When Ru on Si's site in 4H-SiC [P63mc] (4H polytype, charge +1, spin 1/2, on the hexagonal site of Si, about C1 symmetry, nucleus: Si with 4 C at 1.88 to 1.91 Å, 3.1 Å from the atom with the most spin) is calculated with HSE06 (remark: sensitive to the k-mesh; the isotropic part lacks core polarization), the isotropic hyperfine constant a(²⁹Si) is -28.3 MHz and the ²⁹Si dipolar hyperfine coupling T (A∥ = a_iso + 2T) is -4.21 MHz.